Simulation summary

Compound  Space group  Case  Functional  Result
SrZrO3  Pnma  +0.75% biaxial strain in the (001) plane  GGA-PBEsol  distance from oxygen to the furthest atom in its first coordination sphere 2.104 Å; lattice strain Δd/d0 of the (001) planes -0.620 %
orthorhombic SnGeSi2O8  Imm2, orthorhombic  biaxially strained by -2% in the (010) plane  GGA-PBEsol  distance from oxygen to the furthest atom in its first coordination sphere 2.008 Å; lattice strain Δd/d0 of the (010) planes 0.692 %
orthorhombic Ta2O5  Pmm2, orthorhombic  under uniaxial strain of +1.5% in the [010] direction  GGA-PBEsol  distance from oxygen to the furthest atom in its first coordination sphere 2.132 Å; mean strain normal to the load axis -0.295 %
Na2LiCo3O6  C2/m  +1.5% biaxial strain in the (001) plane  GGA-PBE  distance from oxygen to the furthest atom in its first coordination sphere 1.986 Å; lattice strain Δd/d0 of the (001) planes -1.290 %
orthorhombic TiSi2O6  C222, orthorhombic  3 GPa  GGA-PBE  distance from oxygen to the furthest atom in its first coordination sphere 1.804 Å; (V − V0)/V0 -2.701 %
orthorhombic TaAlO4  Cmc21, orthorhombic  under uniaxial strain of +1.5% in the [001] direction  GGA-PBE  distance from oxygen to the furthest atom in its first coordination sphere 2.010 Å; mean strain normal to the load axis -0.326 %
monoclinic VTiO4  P21/c, monoclinic  biaxially strained by -0.5% in the (001) plane  r²SCAN  distance from oxygen to the furthest atom in its first coordination sphere 1.976 Å; lattice strain Δd/d0 of the (001) planes 0.406 %
HfVO4  Pc  -1% biaxial strain in the (001) plane  r²SCAN  distance from oxygen to the furthest atom in its first coordination sphere 2.268 Å; lattice strain Δd/d0 of the (001) planes 0.894 %